DFT results

r2SCAN+rVV10 gives a polar Pca2_1 Hf0.5Zr0.5O2(001) slab between the (110) faces of two tungsten electrodes shorted together (8 cation planes thick, ordered alloy, bcc W strained to fit the film, single domain, polarization counted from cubic fluorite, with Ge in place of all the outermost cations at its top interface, polarized away from the top interface, at the interface that the polarization points away from) (remark: not checked against measurements; an interface reacted; the film reconstructed here) an areal density of contacts from the film's O to the electrode's W of 22.7 per nm², a shortest length of contacts from the film's O to the electrode's W of 1.98 Å, a mean length of contacts from the film's O to the electrode's W of 2.08 Å, an areal density of contacts from the film's Ge to the electrode's W of 16.4 per nm², a shortest length of contacts from the film's Ge to the electrode's W of 2.59 Å and a mean length of contacts from the film's Ge to the electrode's W of 2.93 Å.